Calculated properties

r2SCAN+rVV10 predicts that a (001) slab of triclinic Bi₃VO₇ (space group P-1) has an E_surf of 0.5 J/m2.
r²SCAN predicts that a (110) slab of orthorhombic MgZr₈ (space group Cmcm) has an E_surf of 1.5 J/m2.
r2SCANh gives MgTe2O5 (space group Pbcn) a computed smallest direct gap of 3.38 eV, a computed band gap with SOC of 3.33 eV, a D_calc of 5.15 g/cc and an E_compound − E_competing phases of 12 meV atom⁻¹.
Boltzmann equation in r2SCAN gives Cu2FeSnSe4 (space group I-42m) a proportion of κ_L due to wave-like phonon tunnelling at 300 K (Boltzmann equation, r2SCAN) of 1.76 % and a mean phonon Γ/ω (r2SCAN, 300 K) of 2.2 %.